r²SCAN+rVV10 predicts that BeBrF (P21/c, monoclinic) has an average volume per atom of 20.4 Å3/atom. PBE predicts that MS2-LiB (P63/mmc) has a shear modulus μ of 33 GPa and an elastic modulus of 75 GPa. r²SCAN+rVV10 predicts that BiAgOCl2 (P21/m, monoclinic) has a ΔHf of -1.16 eV atom⁻¹. r²SCAN+D4 gives TeClF5 (Cc, monoclinic) a ΔHf of -1.93 eV atom⁻¹. PBE predicts that 1T-TiTe2 (P-3m1) has a density of 5.87 g/cm³, an energy above the lowest-energy combination of other phases of -27 meV per atom, an atomisation energy per atom of 4.07 eV atom⁻¹ and a density of states at the Fermi level of 0.50 per eV per atom. As measured, it has a density of 6.24 g/cm³ and a cohesive energy of 3.84 eV per atom (heats of formation). r²SCAN+rVV10 predicts that La3RbO4F2 (P-3m1, trigonal) has a density of 5.72 g/cm³, an energy above the lowest-energy combination of other phases of 51 meV per atom and an atomisation energy per atom of 6.32 eV atom⁻¹. r²SCAN+U predicts that MnNiCsF6 (Imma, orthorhombic) has a density of 4.31 g/cm³. r2SCAN predicts that SrCaRh4As4 (P4/mmm) has a net magnetization of 0.00 μ_B/atom. PBE gives MnZrSiH (P4/nmm, tetragonal) a calculated energy band gap of 0.00 eV. r2SCAN gives NbIn4S2 (P3m1) a net magnetization of 0.00 μ_B/atom. r²SCAN+U+rVV10 predicts that Sr2CrRuO6 (R-3) has an average volume per atom of 11.7 Å3/atom. PBEsol+DMFT at 600 K with a fixed double counting predicts that MnCoSi (P-62m) (double counting: fixed, kelvin: 600) has a relative DMFT spectral weight of the magnetic ions at the poorer gap edge (taken as 0 for no gap or a gap set by a wide band) of 0.0 %. r2SCAN gives ZrHf2N2 (R-3m, rhombohedral) a calculated energy band gap of 0.00 eV. r²SCAN+rVV10 gives VAlI6 (C2/m, monoclinic) a ΔHf of -0.65 eV atom⁻¹. HSE06 predicts that tetragonal Na3SbS4 (P-421c) has a net magnetization of 0.00 μ_B/atom. PBE gives Rh3Y (R-3m, rhombohedral) a shear modulus μ of 54 GPa and an elastic modulus of 147 GPa.